DFT results

Compound	Space group	Case	Method	Remark	Final-state energy for H2 dissociation onto adjacent sites (r2SCAN) [eV]
TaPd	P4/nmm	(110) facet	r2SCAN	on (110), nearest to Ta	-2.07
UTi3Tc4	Pmmm	(112) facet	r2SCAN	on (112), next to Tc and Ti	-2.30